CdCs2Se3SnTe [Cm, No. 8] by HSE06 hybrid DFT → mean distance from the Cd site to its 4 nearest neighbours 2.767 Å